formula & symmetry & system & theory & remark & formation energy E$_{f}$ [eV] \\
\hline
trigonal MoSTe & P3m1 & $\mathrm{Mo_{Te}}^{×}$ defect (site 2 of 4), 36-atom cell, from the pure elements & PET-OMat-S (machine-learned potential) & doubtful: it includes the strain energy of another functional's geometry & 3.38 \\
trigonal selenium & - & $\mathrm{V_{Se}}^{×}$ defect, 27-atom cell, from the pure elements & PBE+D4 & doubtful: it includes the strain energy of another functional's geometry & 1.42 \\
trigonal Al$_{2}$NP & P3m1 & $\mathrm{N_{P}}^{×}$ defect, 36-atom cell, from the pure elements & PBEsol & - & -2.11 \\
monoclinic GaAlO$_{3}$ & Cm & $\mathrm{V_{Al}}^{×}$ defect (4-fold site), 30-atom cell, from the pure elements & SevenNet-0 (machine-learned potential) & - & 11.96 \\
Cd2SSe & R3m & neutral S-on-Se antisite, 28-atom cell, from the pure elements & PBE+D3 & doubtful: it includes the strain energy of another functional's geometry & -0.26 \\
monoclinic SiGe$_{5}$N$_{8}$ & Pm & $\mathrm{V_{N}}^{×}$ defect (site 1 of 8), 28-atom cell, from the pure elements & MACE-MPA-0+D3(BJ) (machine-learned potential) & - & 2.85 \\
rock-salt ScN & Fm-3m & neutral N vacancy, 32-atom cell, N-rich & MACE-MPA-0 (machine-learned potential) & - & 3.31 \\
orthorhombic antimony selenide & Pnma & $\mathrm{V_{Se}}^{×}$ defect (2-fold site), 40-atom cell, Sb-rich & PBE+D3(BJ) & - & 1.24 \\
orthorhombic TaNb$_{3}$N$_{4}$ & Pmm2 & $\mathrm{V_{Nb}}^{×}$ defect (site 2 of 3), 32-atom cell, from the pure elements & LDA & doubtful: it includes the strain energy of another functional's geometry & 2.50 \\
hexagonal KMo$_{3}$Se$_{3}$ & P6$_{3}$/m & $\mathrm{V_{K}}^{×}$ defect, 28-atom cell, from the pure elements & r²SCAN & doubtful & 1.93 \\
tetragonal InGa$_{2}$P$_{3}$ & I$\bar{4}$m2 & $\mathrm{V_{Ga}}^{×}$ defect, 30-atom cell, from the pure elements & MACE-MPA-0 (machine-learned potential) & - & 2.66 \\
triclinic Ge$_{3}$Si$_{7}$ & P1 & $\mathrm{Si_{i}}^{×}$ defect, 30-atom cell, Ge-rich & LDA & doubtful: it includes the strain energy of another functional's geometry & 3.31 \\
Zr3W2Si3 & P63/mcm & neutral W-on-Zr antisite, 32-atom cell, from the pure elements & revPBE & doubtful: it includes the strain energy of another functional's geometry & 1.57 \\
monoclinic MgZnO$_{2}$ & C2/m & $\mathrm{V_{O}}^{×}$ defect (next to 3 Mg and 3 Zn), 32-atom cell, from the pure elements & AM05 & doubtful: it includes the strain energy of another functional's geometry & 5.17 \\
monoclinic SnSi$_{2}$ & Cm & $\mathrm{V_{Si}}^{×}$ defect (next to 2 Si and 2 Sn), 30-atom cell, Sn-rich & PET-MAD-S 1.6 (machine-learned potential) & - & 2.75 \\
monoclinic magnesium metagermanate & C2/m & $\mathrm{Ge_{Mg}}^{×}$ defect, 30-atom cell, from the pure elements & PBE & - & 4.84 \\
trigonal InGa$_{3}$Se$_{2}$S$_{2}$ & P3m1 & $\mathrm{S_{Se}}^{×}$ defect (site 1 of 2), 32-atom cell, from the pure elements & PBE+D3(BJ) & - & -0.31 \\
Ga4S2SeTe & P3m1 & neutral H in an interstitial position, vs. pure elements, 32 atoms/cell & PBE+D3(BJ) & - & 1.69 \\
InGaAl4N6 & Cm & neutral missing aluminum atom (site 1 of 4), vs. pure elements, 24 atoms/cell & PBEsol & - & 9.53 \\
monoclinic SnGe$_{2}$Si$_{3}$N$_{8}$ & Pm & $\mathrm{V_{N}}^{×}$ defect (site 8 of 8), 28-atom cell, from the pure elements & PBE & - & 5.07 \\
rhombohedral GaAlPSb & R3m & $\mathrm{V_{Ga}}^{×}$ defect, 28-atom cell, from the pure elements & PBEsol & doubtful: it includes the strain energy of another functional's geometry & 1.97 \\
orthorhombic AuAg$_{3}$ & Cmmm & $\mathrm{N_{i}}^{×}$ defect, 32-atom cell, Au-rich & LDA & doubtful & 3.30 \\
MoAlB MAB phase & Cmcm & $\mathrm{V_{Al}}^{×}$ defect, 30-atom cell, from the pure elements & PET-OMAD-S (machine-learned potential) & - & 1.31 \\
spinel manganese thiochromite & Fd$\bar{3}$m & $\mathrm{Mn_{Cr}}^{×}$ defect, 28-atom cell, from the pure elements & SevenNet-0 (machine-learned potential) & not the ground state & 0.54 \\
orthorhombic HZO & Cmmm & $\mathrm{V_{Hf}}^{×}$ defect, 24-atom cell, from the pure elements & PBEsol & - & 15.39 \\
tetragonal Pt$_{2}$GeSi & P4mm & $\mathrm{Pt_{Ge}}^{×}$ defect, 32-atom cell, from the pure elements & MACE-MPA-0 (machine-learned potential) & - & 0.82 \\
monoclinic GaAlP$_{2}$ & Cm & $\mathrm{V_{P}}^{×}$ defect (site 3 of 6), 36-atom cell, from the pure elements & PET-OMat-S (machine-learned potential) & - & 3.63 \\
ε-InSe & P-6m2 & neutral H interstitial, under -2% of biaxial strain in the (0001) plane, 32-atom cell, In-rich & PET-OMat-S+D3(BJ) (machine-learned potential) & - & 0.95 \\
trigonal InScN$_{2}$ & P3m1 & $\mathrm{In_{i}}^{×}$ defect, 36-atom cell, from the pure elements & SevenNet-l3i5 (machine-learned potential) & - & 4.29 \\
W2Mo2SeTe7 & Pm & neutral Te-on-W antisite (next to 2 Mo and 6 Te), 24-atom cell, from the pure elements & PBE+D3(BJ) & - & 2.07 \\
akdalaite (HAl$_{5}$O$_{8}$) & - & $\mathrm{V_{O}}^{×}$ defect (site 4 of 4), 28-atom cell, from the pure elements & rSCAN & doubtful: it includes the strain energy of another functional's geometry & 7.32 \\
trigonal silicon carbide & P3m1 & $\mathrm{V_{Si}}^{×}$ defect (site 1 of 3), 24-atom cell, C-rich & PBE & - & 4.15 \\